We ran ωB97M-V//PBE0-D3(BJ) on the gas-phase reaction SiH2(NH3) → SiH2 + NH3 (remark: not checked against measurements) and found that its BDE_298 is 109.5 kJ mol⁻¹, its ΔG_r at 298 K and 1 bar is 70 kJ mol⁻¹, its ΔG_r at 500 K and 1 bar is 43 kJ mol⁻¹ and its ΔG_r at 700 K and 1 bar is 16 kJ mol⁻¹.
We ran r²SCAN-D4//PBE0-D3(BJ) on the gas-phase reaction SeMeI → SeMe + I (remark: spin-orbit coupling is treated only roughly) and found that its BDE_298 is 172.1 kJ mol⁻¹.
When the gas-phase reaction HfEtCl3 → HfCl3 + Et is calculated with ωB97M-V//PBE0-D3(BJ) (remark: not checked against measurements), the BDE_298 is 303.2 kJ mol⁻¹, the ΔG_r at 298 K and 1 bar is 252 kJ mol⁻¹, the ΔG_r at 500 K and 1 bar is 216 kJ mol⁻¹ and the ΔG_r at 700 K and 1 bar is 180 kJ mol⁻¹.
When the gas-phase reaction Sn(CH2SiMe3)Cl3 → SnCl3 + CH2SiMe3 is calculated with PBE0-D3(BJ), the BDE_298 is 284.6 kJ mol⁻¹ and the reaction entropy at 298 K and 1 bar is 200 J/(mol K).
When the gas-phase reaction NiCl2(CO) → NiCl2 + CO is calculated with ωB97M-V//PBE0-D3(BJ) (remark: this method missed its lab check; a ground state's spin is unsure), the BDE_298 is 46.1 kJ mol⁻¹, the ΔG_r at 298 K and 1 bar is 11 kJ mol⁻¹, the ΔG_r at 500 K and 1 bar is -13 kJ mol⁻¹ and the ΔG_r at 700 K and 1 bar is -37 kJ mol⁻¹.
When the gas-phase reaction Ni(CO)3(thf) → Ni(CO)3 + THF (thf: tetrahydrofuran) is calculated with CCSD(T)//PBE0-D3(BJ), the BDE_298 is 54.8 kJ mol⁻¹.
When the gas-phase reaction CoCp(CO)(NCMe) → CoCp(CO) + MeCN (NCMe: acetonitrile) is calculated with PBE0-D3(BJ) (remark: this method missed its lab check; a ground state's spin is unsure), the BDE_298 is 44.8 kJ mol⁻¹ and the reaction entropy at 298 K and 1 bar is 153 J/(mol K).
When the gas-phase reaction MoCl4(NH2) → MoCl3(NH2) + Cl is calculated with ωB97M(2)//PBE0-D3(BJ), the BDE_298 is 249.9 kJ mol⁻¹.
We ran ωB97M(2)//PBE0-D3(BJ) on the gas-phase reaction Cu(acac)(vtms) → Cu(acac) + SiMe3(vinyl) (acac: acetylacetonato, vtms: vinyltrimethylsilane) (remark: this method missed its lab check) and found that its BDE_298 is 187.6 kJ mol⁻¹.
We ran ωB97M-V//PBE0-D3(BJ) on the gas-phase reaction SiH3(CH2SiMe3) → SiH3 + CH2SiMe3 and found that its BDE_298 is 375.0 kJ mol⁻¹, its ΔG_r at 298 K and 1 bar is 322 kJ mol⁻¹, its ΔG_r at 500 K and 1 bar is 285 kJ mol⁻¹ and its ΔG_r at 700 K and 1 bar is 249 kJ mol⁻¹.
We ran PBE0-D3(BJ) on the gas-phase reaction NbF5(thf) → NbF5 + THF (thf: tetrahydrofuran) (remark: not checked against measurements) and found that its BDE_298 is 100.8 kJ mol⁻¹ and its reaction entropy at 298 K and 1 bar is 164 J/(mol K).
When the gas-phase reaction AlCl2(NHtBu) → AlCl2 + NHtBu is calculated with ωB97M(2)//PBE0-D3(BJ) (remark: not checked against measurements), the BDE_298 is 422.1 kJ mol⁻¹.
When the gas-phase reaction Fe(hfac)2 → Fe(hfac) + hfac (hfac: hexafluoroacetylacetonato) is calculated with PBE0-D3(BJ) (remark: not checked against measurements; a ground state's spin is unsure), the BDE_298 is 496.4 kJ mol⁻¹ and the reaction entropy at 298 K and 1 bar is 225 J/(mol K).
When the gas-phase reaction SbH2(NMe2) → SbH2 + NMe2 is calculated with PBE0-D3(BJ) (remark: not checked against measurements), the BDE_298 is 193.1 kJ mol⁻¹ and the reaction entropy at 298 K and 1 bar is 169 J/(mol K).
When the gas-phase reaction Y(NiPr2)3 → Y(NiPr2)2 + NiPr2 is calculated with ωB97M-V//PBE0-D3(BJ) (remark: not checked against measurements), the BDE_298 is 383.1 kJ mol⁻¹, the ΔG_r at 298 K and 1 bar is 319 kJ mol⁻¹, the ΔG_r at 500 K and 1 bar is 273 kJ mol⁻¹ and the ΔG_r at 700 K and 1 bar is 229 kJ mol⁻¹.
We ran r²SCAN-D4//PBE0-D3(BJ) on the gas-phase reaction Ag(dmamp) → Ag + dmamp (dmamp: 1-dimethylamino-2-methyl-2-propoxo) (remark: not checked against measurements) and found that its BDE_298 is 187.6 kJ mol⁻¹.